First-principles data

Formula  System  Method  Remark  Energy barrier for polarization switching [meV per 8-atom cell]
an NbOI2-type monolayer of NbOClI (Cl above, I below)  uniform polarization reversal at fixed lattice  HSE06 on r²SCAN+rVV10 geometries  not checked against measurements; not at this method's own saddle  31.03